SrInF5 in C2/c was studied in r²SCAN, where its average Sr vibrational frequency ωav equals 144 1/cm, its average In vibrational frequency ωav equals 189 1/cm and its average F vibrational frequency ωav equals 256 1/cm.
ordered Hg0.25Zn0.75S in Pmn21 was studied in r²SCAN, where its average Hg vibrational frequency ωav equals 61 1/cm, its average Zn vibrational frequency ωav equals 147 1/cm and its average S vibrational frequency ωav equals 266 1/cm.
Within r²SCAN, Cs2MgH4 in Pnma is found to have an average Cs vibrational frequency ωav of 49 1/cm, an average Mg vibrational frequency ωav of 211 1/cm and an average H vibrational frequency ωav of 733 1/cm.
Within r²SCAN, Li2Ca2Si2O7 in P6122 is found to have an average Li vibrational frequency ωav of 426 1/cm, an average Ca vibrational frequency ωav of 214 1/cm, an average Si vibrational frequency ωav of 587 1/cm and an average O vibrational frequency ωav of 479 1/cm.
La3FeAlS7 in P63 was studied in r²SCAN, where its average La vibrational frequency ωav equals 103 1/cm, its average Fe vibrational frequency ωav equals 132 1/cm, its average Al vibrational frequency ωav equals 339 1/cm and its average S vibrational frequency ωav equals 226 1/cm.
Within r²SCAN+U, Na3Co(CO3)2Cl in Fd-3 is found to have an average Na vibrational frequency ωav of 185 1/cm, an average Co vibrational frequency ωav of 199 1/cm, an average C vibrational frequency ωav of 1007 1/cm, an average O vibrational frequency ωav of 508 1/cm and an average Cl vibrational frequency ωav of 130 1/cm.
WSb2O6 in P21 was studied in r²SCAN, where its average W vibrational frequency ωav equals 198 1/cm, its average Sb vibrational frequency ωav equals 155 1/cm and its average O vibrational frequency ωav equals 437 1/cm.
Within r²SCAN+rVV10, AgIn2SbTe2 in Cmc21 is found to have a mean phonon frequency of 103 1/cm, a Debye temperature θD from the average phonon frequency of 197 K, a largest phonon DOS gap of 18 1/cm, a zero-point energy (ZPE) of 19.1 meV/atom and a constant-volume specific heat (Cv, 298 K) of 0.204 J g⁻¹ K⁻¹.
Within r²SCAN+U, NiTa2O6 in P42/mnm is found to have an average Ni vibrational frequency ωav of 210 1/cm, an average Ta vibrational frequency ωav of 166 1/cm and an average O vibrational frequency ωav of 460 1/cm.
Ca3Zn2P4 in C2/m was studied in r²SCAN, where its mean phonon frequency equals 196 1/cm, its Debye temperature θD from the average phonon frequency equals 377 K, its largest phonon DOS gap equals 90 1/cm, its zero-point energy (ZPE) equals 36.5 meV/atom and its constant-volume specific heat (Cv, 298 K) equals 0.551 J g⁻¹ K⁻¹.
zinc phosphorus triselenide (Zn2P2Se6) in R-3 was studied in r²SCAN+rVV10, where its average Zn vibrational frequency ωav equals 99 1/cm, its average P vibrational frequency ωav equals 378 1/cm and its average Se vibrational frequency ωav equals 141 1/cm.
Zr2TeS3 in C2/m was studied in r²SCAN+rVV10, where its mean phonon frequency equals 192 1/cm, its Debye temperature θD from the average phonon frequency equals 368 K, its largest phonon DOS gap equals 0 1/cm, its zero-point energy (ZPE) equals 35.6 meV/atom and its constant-volume specific heat (Cv, 298 K) equals 0.339 J g⁻¹ K⁻¹.
Within r²SCAN, D-type erbium pyrosilicate is found to have an average Er vibrational frequency ωav of 140 1/cm, an average Si vibrational frequency ωav of 595 1/cm and an average O vibrational frequency ωav of 495 1/cm.
Within r²SCAN+rVV10, Si5H8Cl4 in I-4 is found to have an average Si vibrational frequency ωav of 327 1/cm, an average H vibrational frequency ωav of 1192 1/cm and an average Cl vibrational frequency ωav of 164 1/cm.
Gd2GeO5 in C2/c was studied in r²SCAN, where its average Gd vibrational frequency ωav equals 135 1/cm, its average Ge vibrational frequency ωav equals 305 1/cm and its average O vibrational frequency ωav equals 425 1/cm.
CrB-type YGe was studied in r²SCAN, where its average Y vibrational frequency ωav equals 147 1/cm and its average Ge vibrational frequency ωav equals 149 1/cm.
Cu2CdIn2Se5 in Cm was studied in r²SCAN+rVV10, where its mean phonon frequency equals 134 1/cm, its Debye temperature θD from the average phonon frequency equals 258 K, its largest phonon DOS gap equals 15 1/cm, its zero-point energy (ZPE) equals 25.0 meV/atom and its constant-volume specific heat (Cv, 298 K) equals 0.277 J g⁻¹ K⁻¹.
Sc6Ni7Al16 in Fm-3m was studied in r²SCAN, where its average Sc vibrational frequency ωav equals 198 1/cm, its average Ni vibrational frequency ωav equals 168 1/cm and its average Al vibrational frequency ωav equals 286 1/cm.
Within r²SCAN, RbCdPO4 in P21/m is found to have an average Rb vibrational frequency ωav of 82 1/cm, an average Cd vibrational frequency ωav of 121 1/cm, an average P vibrational frequency ωav of 618 1/cm and an average O vibrational frequency ωav of 471 1/cm.
Within r²SCAN, NiPt5 in Cmmm is found to have an average Ni vibrational frequency ωav of 168 1/cm and an average Pt vibrational frequency ωav of 120 1/cm.
niobium(II) oxide (NbO) in Pm-3m was studied in r²SCAN, where its average Nb vibrational frequency ωav equals 193 1/cm and its average O vibrational frequency ωav equals 453 1/cm.
CaRuF6 in R-3 was studied in r²SCAN, where its average Ca vibrational frequency ωav equals 218 1/cm, its average Ru vibrational frequency ωav equals 273 1/cm and its average F vibrational frequency ωav equals 287 1/cm.
Ba3PtAl10O20 in C2/m was studied in r²SCAN, where its average Ba vibrational frequency ωav equals 99 1/cm, its average Pt vibrational frequency ωav equals 212 1/cm, its average Al vibrational frequency ωav equals 465 1/cm and its average O vibrational frequency ωav equals 487 1/cm.
Within r²SCAN+U, Sr2Ni(SeO3)3 in P-1 is found to have an average Sr vibrational frequency ωav of 126 1/cm, an average Ni vibrational frequency ωav of 209 1/cm, an average Se vibrational frequency ωav of 259 1/cm and an average O vibrational frequency ωav of 419 1/cm.